Calculated properties

## HF-modified H-Si(110) (originally one H on each top Si, 4.8 HF/nm² added), recoil ejection of H from the surface, H knocked outward at 0° to the surface normal, starting 0.05 Å below the highest atom, 1 H-Si bond to the substrate, 1.25 nm² supercell at 0 K
RPBE on r2SCAN geometries results
remark: the same calculation in r2SCAN missed its lab check on differences between elements' cohesive energies
frozen-atom removal energy (to take neutral H far away with every atom frozen): 3.69 eV

## (-111) facet of monoclinic HfO2 with an added HF loading of 0.8 per nm² on the formerly bare surface, recoil ejection of F from the surface, F sitting 0.81 Å below the top atom, 2-fold coordinated to substrate Hf, kicked straight out along the normal, lateral cell area 1.31 nm², 0 K
r2SCAN+rVV10 on r2SCAN geometries results
remark: not checked against measurements
frozen-atom removal energy (to take neutral F far away with every atom frozen): 7.58 eV

## initially bare Ge(100), with buckled dimers (p(2×2)), then modified (added HCl: 6.3 per nm²), recoil ejection of GeHCl2 from the surface, kick along the outward normal to the group GeHCl2 as a whole, which has 1 Ge-Ge bond to the surface and whose Ge lies 1.80 Å below the highest atom, 1.28 nm² cell at 0 K
r2SCAN+rVV10 on r2SCAN geometries results
remark: the same calculation in r2SCAN missed its lab check on differences between elements' cohesive energies
frozen-atom removal energy (to take neutral GeHCl2 far away with every atom frozen): 2.63 eV

## pristine (100) facet of MgO, recoil ejection of O from the surface, θ = 50° from the outward normal, φ random over open azimuths, highest atom O with 5 O-Mg surface bonds, 1.41 nm² cell, T = 0 K
r2SCAN results
remark: not checked against measurements
frozen-atom removal energy (to take neutral O far away with every atom frozen): 9.51 eV

## β-Si3N4(10-10) (bare, then 2 N exchanged for 3 O, 0.8/nm²), recoil ejection of Si from the surface, Si launched straight out along the surface normal, 3×Si-N + 1×Si-O bonds, 2.20 Å under the highest atom, A = 1.32 nm², T = 0 K
r2SCAN+rVV10 on r2SCAN geometries results
remark: not checked against measurements
frozen-atom removal energy (to take neutral Si far away with every atom frozen): 17.03 eV

## aluminum (111) (clean starting surface, added fluorine coverage 1.2 nm⁻²), recoil ejection of F from the surface, outermost F coordinated to 1 Al of the surface, kicked straight out along the normal, lateral cell area 0.83 nm², 0 K
RPBE on r2SCAN geometries results
remark: the same calculation in r2SCAN missed its lab check on differences between elements' cohesive energies
frozen-atom removal energy (to take neutral F far away with every atom frozen): 5.02 eV

## initially bare α-Al2O3(0001), then modified (added HCl: 0.7 per nm²), recoil ejection of Cl from the surface, kick along the outward normal to the Cl atom, which has 1 Cl-Al bond to the surface and is outermost, 1.37 nm² cell at 0 K
HSE06 on r2SCAN geometries results
remark: not checked against measurements
frozen-atom removal energy (to take neutral Cl far away with every atom frozen): 5.52 eV

## bare InP(110), recoil ejection of P from the surface, kick along the outward normal to the P atom, which has 3 P-In bonds to the surface and lies 0.01 Å below the highest atom, 1.47 nm² cell at 0 K
r2SCAN results
remark: not checked against measurements
frozen-atom removal energy (to take neutral P far away with every atom frozen): 5.42 eV

## copper (110) (clean starting surface, added nitrogen coverage 8.4 nm⁻²), recoil ejection of N from the surface, outermost surface N, 4-fold coordinated to Cu, kicked straight out along the normal, lateral cell area 0.72 nm², 0 K
r2SCAN results
remark: this method missed its lab check on differences between elements' cohesive energies
frozen-atom removal energy (to take neutral N far away with every atom frozen): 5.47 eV

## α-cristobalite SiO2(101) with 4.9 Si-CH3 per nm², recoil ejection of Si(CH3) from the surface, 1.63 nm² cell, 0 K, initial velocity along the outward normal given to the whole Si(CH3) unit, which is anchored by 3 Si-O bonds and whose Si sits 2.42 Å below the top atom
r2SCAN results
remark: not checked against measurements
frozen-atom removal energy (to take neutral Si(CH3) far away with every atom frozen): 16.27 eV

## amorphous InGaZnO4 slab, bare before 0.9 HCl per nm² were added, recoil ejection of Cl from the surface, outermost surface Cl, 2-fold coordinated to Zn, kicked straight out along the normal, lateral cell area 1.16 nm², 0 K
PBEsol on r2SCAN geometries results
remark: not checked against measurements; not converged with the k-mesh; a learned potential made the glass
frozen-atom removal energy (to take neutral Cl far away with every atom frozen): 4.57 eV

## H-terminated Si0.5Ge0.5(100)-(2×1) (one H per dimer atom) after addition of 3.3 HCl per nm², recoil ejection of Cl from the surface, outermost Cl coordinated to 1 Si of the surface, kicked straight out along the normal, lateral cell area 1.22 nm², 0 K
r2SCAN results
remark: not checked against measurements
frozen-atom removal energy (to take neutral Cl far away with every atom frozen): 4.44 eV

## AlN(0001), with NH2 on three in four of the top Al atoms and NH3 on the rest, then modified (NH2 replaced by F: 1.0 per nm²), recoil ejection of AlF from the surface, 1.00 nm² cell, 0 K, initial velocity along the outward normal given to the whole AlF unit, which is anchored by 3 Al-N bonds and whose Al sits 2.52 Å below the top atom
PBEsol on r2SCAN geometries results
remark: not checked against measurements
frozen-atom removal energy (to take neutral AlF far away with every atom frozen): 9.73 eV

## initially bare TiN(100), then modified (N replaced by 3 Cl: 1.4 per nm²), recoil ejection of TiCl from the surface, kick along the outward normal to the group TiCl as a whole with ligands that it shared with its neighbours, which has 4 Ti-N and 3 Cl-Ti bonds to the surface and whose Ti lies 2.53 Å below the highest atom, 0.71 nm² cell at 0 K
RPBE on r2SCAN geometries results
remark: not checked against measurements
frozen-atom removal energy (to take neutral TiCl far away with every atom frozen): 8.39 eV

## initially bare W(110), then modified (added Cl: 3.5 per nm²), recoil ejection of WCl from the surface, kick along the outward normal to the group WCl as a whole with ligands that it shared with its neighbours, which has 10 W-W and 2 Cl-W bonds to the surface and whose W lies 1.91 Å below the highest atom, 0.85 nm² cell at 0 K
RPBE on r2SCAN geometries results
remark: the same calculation in r2SCAN missed its lab check on differences between elements' cohesive energies
frozen-atom removal energy (to take neutral WCl far away with every atom frozen): 9.72 eV